DFT results

PdNb2Ta2 (I4/mmm); r²SCAN; real relative permittivity (n² − k²) at 633 nm -8.4; imaginary relative permittivity (2nk) at 633 nm 29
GaAuBa4 (P4/mmm); r²SCAN+rVV10; real relative permittivity (n² − k²) at 633 nm -3.2; imaginary relative permittivity (2nk) at 633 nm 9.9
PtNi2Hf (Cmcm); r²SCAN; real relative permittivity (n² − k²) at 633 nm 6.5; imaginary relative permittivity (2nk) at 633 nm 31
Pd4MgSr2As3 (P-4m2); r²SCAN; real relative permittivity (n² − k²) at 633 nm -4.4; imaginary relative permittivity (2nk) at 633 nm 11
PtLa2Se (R-3m); r²SCAN+rVV10; real relative permittivity (n² − k²) at 633 nm 0.82; imaginary relative permittivity (2nk) at 633 nm 3.7
Ca5Mg2Zn2Ga (P4/mbm); r²SCAN; real relative permittivity (n² − k²) at 633 nm -8.5; imaginary relative permittivity (2nk) at 633 nm 9.0
SnCe3 (Pm-3m); r²SCAN; real relative permittivity (n² − k²) at 633 nm -1.4; imaginary relative permittivity (2nk) at 633 nm 21
Sc3S4 (C2/m); r²SCAN; real relative permittivity (n² − k²) at 633 nm 4.4; imaginary relative permittivity (2nk) at 633 nm 1.1
Al3Ga4 (P63/m); r²SCAN; real relative permittivity (n² − k²) at 633 nm -45; imaginary relative permittivity (2nk) at 633 nm 27
TaTiGeC (P-6m2); r²SCAN; real relative permittivity (n² − k²) at 633 nm 0.80; imaginary relative permittivity (2nk) at 633 nm 16
Al3Pd2RhHf3 (P-62m); r²SCAN; real relative permittivity (n² − k²) at 633 nm 5.8; imaginary relative permittivity (2nk) at 633 nm 31
Ag3Te2Se (Immm); r²SCAN; real relative permittivity (n² − k²) at 633 nm -8.8; imaginary relative permittivity (2nk) at 633 nm 1.3
Al5Ir4Nb (P4/mmm); r²SCAN; real relative permittivity (n² − k²) at 633 nm -0.13; imaginary relative permittivity (2nk) at 633 nm 18
CoFe4 (I4/m); r²SCAN; real relative permittivity (n² − k²) at 633 nm -1.8; imaginary relative permittivity (2nk) at 633 nm 19
Zn2Ti3 (I4/mmm); r²SCAN; real relative permittivity (n² − k²) at 633 nm -0.97; imaginary relative permittivity (2nk) at 633 nm 22
Hf2GeSi (Amm2); r²SCAN; real relative permittivity (n² − k²) at 633 nm 2.9; imaginary relative permittivity (2nk) at 633 nm 19